Computed values

DFT-PBEsol gives Al6SbAs5 in P31m a calculated maximum gap around the Fermi energy of 1.304 eV and a calculated occupied-unoccupied gap of 1.304 eV.
DFT-PBE gives a (010)-oriented surface of tin lead magnesium selenide (SnPb2Mg3Se6) in C2/m (film thickness 18.5 Å) an electron affinity χ of 3.67 eV.
DFT-PBEsol predicts that O substituting for C in Ti2CN in R-3m (1 in 7) has a lattice constant a of 3.003 Å, a lattice constant c of 14.72 Å, a mean dopant-site bond length (CN = 6) of 2.190 Å and a relative change in volume per atom of -0.179 %.
WC predicts that the Nb-Mo compound NbMo in Cmmm has a near-Fermi-level density of states (DOS, window half-width ≈ 0.2 eV) of 0.625 states/eV per atom and a mean Fermi velocity ⟨vF⟩ of 7.527 10⁵ m/s.
DFT-PBEsol predicts that S substituting for N in ordered Ga0.25Al0.75N in P-43m (1 of 16 replaced) has a lattice constant a of 4.465 Å, a mean dopant-site bond length (CN = 4) of 2.253 Å and a relative change in volume per atom of 3.875 %.
When Nb (Im-3m) is measured, the mean surface energy is 2.1 J/m² (high temperature, printed temperature unit doubtful). PW91 predicts that Nb (110) in Im-3m (film thickness 9.4 Å) (remark: doubtful: it includes the strain energy of another functional's geometry) has a surface energy σ of 2.03 J/m^2.
DFT-PBEsol gives a (001)-oriented surface of titanium molybdenum silicide (Ti2MoSi6) in C222 (film thickness 13.0 Å) a surface energy σ of 2.19 J/m^2.
DFT-PBE predicts that a (110)-oriented surface of titanium vanadium silicide (TiVSi4) in F222 (film thickness 4.1 Å) has a work function φ of 3.90 eV.
DFT (LDA) gives a (0001)-oriented surface of Ru-Ga compound Ru3Ga in P6_3/mmc (film thickness 4.4 Å) a near-Fermi-level density of states (DOS, window half-width ≈ 0.2 eV) of 1.240 states/eV per atom and a largest atomic spin magnetic moment of 0.000 μB.
r2SCAN+rVV10 predicts that GeCr2SiTe6 in R3 has a largest atomic spin magnetic moment of 3.134 μB.
DFT-PBE gives a (311) film of gold germanide (AuGe2) (~8 Å thick, outermost Ge replaced by In) a work function φ of 4.07 eV.
AM05 predicts that a (100)-oriented surface of yttrium aluminum tin germanide (Y2AlSnGe2) in C2/m (film thickness 20.8 Å) has a work function φ of 2.52 eV.
DFT-PBE predicts that zinc indium aluminum oxide (ZnInAlO4) in Imma has an average electron effective mass of 0.24 m0.
As measured, Ga0.6Al0.4As (alloy, F-43m) has a band gap of 1.92 eV (film, 296 K, band-edge photoluminescence peak energy, composition by AES). HSE06+D3(BJ)-ATM predicts that neutral antisite Ga on the As sublattice (site 1 of 5) in ordered Ga0.6Al0.4As in R3m (supercell size: 40 atoms) has a calculated maximum gap around the Fermi energy of 0.612 eV and a calculated occupied-unoccupied gap of 0.000 eV.
DFT-r2SCAN gives Cs2Cd2I5Br in I4/mmm (remark: doubtful: the gap is so narrow that the bands may be inverted) an average electron effective mass of 0.10 m0.
DFT (LDA) gives magnesium cadmium selenide (Mg5Cd2Se7) in Immm a V/N of 20.7 A^3/atom.